{"compound": "the third transition state in the aqueous cleavage of the Si-N bond of Si(NH2)2(OH)-NHSiH3 (a cluster model of silicon nitride) by HF with HCl", "system": "3 further explicit waters, etchant at 1 mol/L, its parts already together, associative path; at this point: H transfer", "method": "ωB97M-V/SMD//B3LYP-D4", "Si-N Wiberg bond order (bond to the leaving group)": 0.62, "partial charge on the central Si from IAO population analysis [e]": 1.80, "net atomic charge of the leaving N from IAO population analysis [e]": -1.16}
{"compound": "the gas-phase protolysis MoOF4 + HI → MoOF3I + HF", "method": "PBE0-D3(BJ)//ωB97X-D3(BJ)", "remark": "the same calculation in ωB97M-V missed its lab check on transition metals' reaction enthalpies", "heat of reaction ΔH at 298 K [kJ/mol]": 16.1}
{"compound": "gas-phase reaction PdCp(allyl) + NH3 → PdCp(NH2) + propene", "method": "ωB97M(2)//PBE0-D3(BJ)", "remark": "not checked against measurements; a ground state's spin is unsure", "heat of reaction at 298 K (ΔH, negative if exothermic) [kJ/mol]": 165.5}
{"compound": "perovskite SrTiO3:Ba (3 Ba_Sr per 4 f.u.)", "system": "lowest arrangement found, (001) film at 0% biaxial strain, space group Pm, pseudocubic axes a ≤ b, single domain at 0 K and fixed strain", "method": "DFT (PBEsol)", "remark": "the same calculation in r2SCAN+rVV10 missed its lab check; for one orientation of the dopants; seems to include a switch that may be irreversible; the cell is polar, so this may be a frozen ferroelectric's response; r2SCAN+rVV10 missed a lab check of how strain shifts anatase's soft mode; omits the quantum motion that keeps real SrTiO3 non-polar", "induced out-of-plane polarisation at a field of 1 MV/cm, in the softer sense [μC/cm²]": 43.92, "ESD (1 MV/cm, field normal to film, softer sense) [J/cm³]": 3.77}
{"compound": "C–H bond scission in adsorbed ethylcyclopentadienyl to give cyclo[C(CHCH3)CHCHCHCH]* + H* on Rh(211)", "method": "r2SCAN+rVV10//rev-vdW-DF2", "remark": "the same calculation in rev-vdW-DF2 missed its lab check; the slab's lower magnetic state isn't used", "barrier height from the adsorbed reactant to the transition state [eV]": 0.31}
{"compound": "gas-phase dissociation ZrCl2(NEtMe)⁻ → ZrCl2⁻ + NEtMe", "method": "ωB97M-V//ωB97X-D3(BJ)", "remark": "not checked against measurements", "E_diss at 0 K [eV]": 3.34}
{"compound": "Pt2Si", "space_group": "I4/mmm", "system": "(101) surface, outer planes as cut: Si/Pt/Pt/Si at depths of 0.0/0.8/2.5/3.3 Å, axes: 4.0 × 4.0 × 6.0 Å", "method": "rev-vdW-DF2", "remark": "not checked against measurements", "E_vac − EF [eV]": 4.9, "experiment": "Pt2Si (I4/mmm): work function = 5.6 eV (approximate mid-value of reported values)"}
{"compound": "fcc Cu(111) / 6 atomic planes of Ta-terminated anti-CdI2-type Ta2N(0001) / fcc Cu(111) junction", "system": "stacking sequence from the bottom, 13:9:13 surface-cell match, coherency strain at most 0.8%, relative azimuthal rotation of close-packed rows between neighbours 14° then 14°, untwinned leads of identical orientation", "method": "r2SCAN meta-GGA", "remark": "an idealized interface", "Bader charge per area on the lower Cu (positive = electron loss) [e/nm²]": -4.2, "net charge per unit area of the Ta2N from Bader analysis [e/nm²]": 8.4, "electrons lost per unit area by the upper Cu (Bader analysis, negative if gained) [e/nm²]": -4.2}
{"compound": "indium gallium zinc oxide InGaZnO4", "space_group": "P2/m", "system": "Al on the Zn site paired with an O self-interstitial (Al(Zn)–O(i)), Ga and Zn ordered in rows, charge -1, on the O site with 2 Ga at 1.89 to 1.90 Å and 2 Zn at 1.99 to 2.34 Å, atom: Al with 6 O at 1.76 to 2.27 Å, part of the defect", "method": "r2SCAN ΔSCF", "remark": "such values missed their lab check, which had only other elements", "Al 2p BE shift referenced to the aluminum-on-gallium defect with charge 0 [eV]": -1.18, "Al 2p BE shift due to initial-state effects, relative to the Al-on-Ga defect at q = 0 [eV]": -1.19, "final-state screening term in ΔEB(Al 2p) relative to Al_Ga(q = 0) [eV]": 0.01}
{"compound": "amorphous 2:1:2 indium-gallium-zinc oxide", "system": "O atom (neighbours In at 2.09 Å (which has 5 O), In at 2.15 Å (6 O), In at 2.24 Å (6 O)), pristine structure from quench run 3, 1 eV line broadening, absolute energy scale set by the measured peak of ZnO", "method": "LAK with a full core hole on r2SCAN geometries", "remark": "such values missed their lab check; a learned potential made the glass", "photon energy at which the O K-edge absorption cross section first reaches 0.25 Mb [eV]": 531.12, "center of mass of the O K-edge XAS spectrum between 528 and 548 eV [eV]": 537.93, "O K-edge XANES peak energy (peak 1 of 2) [eV]": 533.6, "O K-edge photoabsorption peak location (no. 2 of 2) [eV]": 536.9}
{"compound": "SiO2 on 4H-SiC(0001) and (000-1)", "system": "C atom (bonded to 1 C at 1.66 Å and 3 Si at 1.92 to 1.93 Å; bonded to the added C; 5.8 Å into the 4H-SiC from the interface at the C face (000-1) of 4H-SiC) at C on Si's site (charge 0; 6.4 Å into the 4H-SiC from the interface at the C face (000-1) of 4H-SiC) in a stack", "method": "r2SCAN ΔSCF on HSE06 geometries", "remark": "atoms' shifts narrowly missed their lab check; one small model of the interface", "C 1s BE shift vs. the same atom without the defect [eV]": 0.66}
{"compound": "α-cristobalite SiO2(101) with 4.9 single silanols per nm²", "system": "F atom (in C2H5F4W; bonded to W) of the adsorbed product of the step O-WF5* + BEt3 → O-WEtF4* + BEt2F (earlier: WF6 binds at O-H and loses F as HF), coverage 0.61 per nm²", "method": "HSE06 ΔSCF on r2SCAN+rVV10 geometries", "remark": "not checked against measurements; the product may have lower forms; less sure, as electrons probably drifted into a level that the hole pulls down", "EB(F 1s) − EB(F 1s, F bonded to W in WF6 gas) [eV]": -1.44}